{"formula": "ScYAl2O6 (scandium yttrium aluminum oxide)", "sg": "P-3m1, trigonal", "case": "(0001)-plane biaxial strain: -1%", "xc": "GGA-PBE", "strain perpendicular to the (0001) plane [%]": 1.019}
{"formula": "AgLaNCl", "sg": "R3m, rhombohedral", "case": "(0001)-plane biaxial strain: +2%", "xc": "GGA-PBEsol", "calculated minimum vertical band gap [eV]": 2.232}